DFT results

Formula	System	Method	Remark	Adsorption energy before reaction (negative if bound) [eV]	Reaction energy (from the separated reactants to the separated products) [eV]	Reaction energy (from the separated reactants to the adsorbed products, before desorption) [eV]	Desorption energy of the gaseous product [eV]
(111)-oriented silicon in which every top surface atom carries one H atom	etch step (*Si)GeF3 + HCl(g) → *SiH + GeClF3(g) (HCl breaking the last Ge-Si back bond), simulation cell of 1.15 nm²	HSE06-D3(BJ)//r2SCAN+rVV10 with a ωB97M-V cluster correction	not checked against measurements	-0.26	0.26	-0.01	0.27
amorphous SiO2 with 4.1 F per nm²	etch step (*O)SiF3 + CF4(g) → *OCF3 + SiF4(g) (CF4 breaking the last Si-O back bond; once the site has reacted with 1 HF), at the Si that starts bonded to F at 1.56, F at 1.57, F at 1.57 and O at 1.61 Å, whose 1.61 Å bond breaks, 1.45 nm² cell	HSE06-D3(BJ)//r2SCAN+rVV10 with a CCSD(T) cluster correction	not checked against measurements; one patch of a glass that a learned potential made; one site of one small amorphous model; the surface is metastable, as it has a lower form	-0.12	0.07	-0.22	0.29